First-principles data

Calculations on a Si dangling bond (backed by two O and one Si) near the interface of SiO2 on Si(001) (model 2) (0.9 Å into the amorphous SiO2 from interface 1, total charge 0, reaction: Si-H + HF → Si-F + H2) with hybrid DFT (HSE06) (remark: one path at one site in one model; the reactants have a lower arrangement; not checked against measurements) yield an IS energy vs. isolated neutral passivated site + HF(g) of 0.12 eV. With CCSD(T)//ωB97X-D3(BJ), we obtain for the gas-phase EI fragmentation pathway Rh(CO)2 + e⁻ → [Rh(CO)]⁺ + CO + 2e⁻ (remark: not checked against measurements; a large triples correction) a thermodynamic threshold energy at 0 K of 9.34 eV. Calculations on P substituting for one Rh atom in the first layer of the Rh(110) surface with RPBE on rescaled rev-vdW-DF2 geometries (remark: the same calculation in rev-vdW-DF2 missed its lab check on pure metals) yield a ΔE_sub (P from PH3(g) − 3/2 H2(g), Rh to Rh(s)) of -1.93 eV and a segregation energy ΔE_seg referenced to a like site 5.2 Å beneath the surface (negative values favour this site) of -1.81 eV. Calculations on the Y_Zn defect in zinc telluride with DD-RSH-CAM yield an Y–Te nearest-neighbour bond length for charge +1 of 2.86 Å, a magnitude of the Y displacement from its lattice site for defect charge +1 of 0.25 Å, an Y–Zn nearest-neighbour bond length for charge -1 of 2.82 Å and a magnitude of the Y displacement from its lattice site for defect charge -1 of 0.32 Å. With DFT (r2SCAN), we obtain for an O vacancy close to the interface between SiO2 and the underlying Si3N4 (interface 2, depth 2.6 Å into a-SiO2, first shell of 2 Si, Fermi energy at the a-Si3N4 VBM, molecular O2 as reference) (remark: one site in one model; not checked against measurements) a defect formation energy E_f for q = +1 of 5.19 eV and a defect formation energy E_f for q = 0 of 4.79 eV. Calculations on the reaction Si-O + HCl → Si-Cl + H-O of one molecule with one Si-O bond in organosilicate glass (SiCOH) with two methyl groups to three Si (modelled as Si27C18O45H54) (at one 1.62 Å bond picked as typical, with the attacked Si bonded to 4 O, and the leaving O to 2 Si at an angle of 139° to the bond, at the transition state) with r2SCAN+rVV10 (remark: the glass is a bond-switching model) yield a net charge on the attacked Si by Bader partitioning of 3.22 e, a QTAIM charge of the leaving O atom of -1.55 e, a Bader charge on the Cl atom of the molecule of -0.72 e and a transferred-H Bader charge of 0.65 e. With scalar-relativistic MP2, we obtain for the isolated neutral Li–Sb diatomic system (zero of energy at infinitely separated atoms, lowest electronic state obtained) (remark: not checked against measurements) an interaction energy at a separation of 0.1 Å of 10194.2 eV, an interaction energy at a separation of 0.125 Å of 7035.1 eV, an interaction energy at a separation of 0.15 Å of 5132.3 eV, an interaction energy at a separation of 0.2 Å of 3058.6 eV, an interaction energy at a separation of 0.25 Å of 1960.1 eV and an interaction energy at a separation of 0.3 Å of 1300.5 eV. With LAK ΔSCF on r2SCAN geometries, we obtain for an O atom (neighbours Zn at 1.91 Å (which has 4 O), Zn at 1.94 Å (4 O), Zn at 1.97 Å (4 O), Zn at 2.01 Å (4 O)) in amorphous In-Zn oxide (In:Zn = 1:2) (defect-free, quenched sample 2) (remark: not checked against measurements; a learned potential made the glass) an O 1s chemical shift in binding energy, referenced to the average of all O sites in the defect-free film of 0.23 eV. Calculations on an O atom (bonded to 2 In and 1 Ga at 1.86 to 2.10 Å) in amorphous oxide with a metal composition of In:Ga:Zn = 4:2:3 (defect-free quenched configuration #3) with HSE06 on r2SCAN geometries (remark: such values missed their lab check; a learned potential made the glass) yield a NQCC C_Q for ¹⁷O of 6.60 MHz. Calculations on the isolated neutral Tc–Sn diatomic system (zero of energy at infinitely separated atoms, lowest electronic state obtained) with scalar-relativistic Hartree-Fock (remark: not checked against measurements) yield an interaction energy at a separation of 0.35 Å of 8455.2 eV, an interaction energy at a separation of 0.4 Å of 5804.5 eV, an interaction energy at a separation of 0.45 Å of 4166.5 eV, an interaction energy at a separation of 0.5 Å of 3092.2 eV, an interaction energy at a separation of 0.6 Å of 1779.2 eV and an interaction energy at a separation of 0.7 Å of 1028.5 eV. Calculations on O-site vacancy in a low-density amorphous InGaZnO4 model (5.24 g/cm³) (168-atom supercell, sample 1) with HSE06 + transition-state theory with r2SCAN prefactors (remark: a learned potential made the glass; not checked against measurements; corrected for the glass's own relaxation) yield a log10 D (cm²/s) at 100 °C, E_F at the CBM, with trapping in charge state 0 of -23.7, a log10 D (cm²/s) at 200 °C, E_F at the CBM, with trapping in charge state 0 of -18.6, a log10 D (cm²/s) at 300 °C, E_F at the CBM, with trapping in charge state 0 of -15.4 and a log10 D (cm²/s) at 400 °C, E_F at the CBM, with trapping in charge state 0 of -13.1. With B3LYP-D4/C-PCM, we obtain for the second intermediate in the aqueous cleavage of the Sn-O bond of Sn(OH)3-OIn(OH)2(H2O) (a cluster model of an oxide of In, Ga, Zn or Sn, such as IGZO or ITO) by H3PO4 (3 further explicit waters, etchant at 1 mol/L, a path on which the metal first binds the new group; at this point: with the bond whole and a new group other than water on the metal) a d(Sn–O) for the bond to the leaving group of 2.135 Å. Calculations on a neutral Mg atom on Ga's site in bare (10-10) face of GaN with +3.0% strain parallel to the surface (surface cell area 1.40 nm²) with r2SCAN+rVV10 (remark: a carrier lies partly on the slab's underside) yield a Bader charge of the Mg atom (in the top atomic layer) of 1.70 e, a Bader charge of the Mg atom (in the second atomic layer) of 1.70 e, a Bader charge of the Mg atom (in the third atomic layer) of 1.69 e and a Bader charge of the Mg atom (in the fourth atomic layer) of 1.70 e. Calculations on NHNH adsorbed on Ru(0001) with rev-vdW-DF2 yield a minimum adsorbate–surface N–Ru distance of 2.06 Å, a length of the N–H bond in the adsorbed state of 1.03 Å and a N-N bond length of the adsorbed species of 1.39 Å. With ωB97M-V/SMD//B3LYP-D4, we obtain for Ge–Ge bond cleavage by water in the Ge cluster model Ge(OH)3-GeH3 in the aqueous phase (extra explicit H2O: 3, medium: pure water, mechanism: associative) (remark: this method missed its lab check) an electronic energy of the reactant complex relative to the isolated reactants of -35.8 kJ mol⁻¹, a relative electronic energy of TS1 (Ge–O formation and 2 H transfers, separated reactants taken as zero) of 38.7 kJ mol⁻¹, a ΔE_elec of the first intermediate (adduct) vs. separated reactants of 28.2 kJ mol⁻¹, an E_elec of the Ge–Ge cleavage transition state TS2 relative to the sum of the isolated reactant energies of 103.9 kJ mol⁻¹, an electronic energy of IM2 (bond cleaved, new group attached to the centre) with respect to the isolated reactants of 102.5 kJ mol⁻¹ and a ΔE(TS3) vs. separated reactants (2 H transfers) of 121.1 kJ mol⁻¹. With PBEsol on r2SCAN+rVV10 geometries, we obtain for anatase TiO2 with 1 Sr for Ti and 1 O vacancy in 12 formula units (lowest arrangement found, stress-free, space group P1, the ideal anatase cell's axes a ≤ b) (remark: not checked against measurements; the anatase cell is partly reconstructed) a ⟨Z*_aa⟩ of Ti of 5.68 e, a mean Born effective charge Z*_bb of Ti of 6.14 e, a mean Born effective charge Z*_cc of Ti of 5.31 e, a ⟨Z*_aa⟩ of Sr of 2.82 e, a mean Born effective charge Z*_bb of Sr of 2.51 e and a mean Born effective charge Z*_cc of Sr of 3.01 e.